Computed values

[LAK on r2SCAN geometries] a-InGaZnO4 (low density, 5.24 g/cc), Ga atom (bonded to 4 O; 3.72 Å from the defect) at an O vacancy (charge +2; the missing O was bonded to 2 In and 2 Zn; nearest metals In at 2.4 Å, Zn at 2.4 Å, Zn at 2.5 Å, In at 2.7 Å and Ga at 3.4 Å) (remark: such values missed their lab check; a learned potential made the glass): C_Q(⁷¹Ga) = 22.6 MHz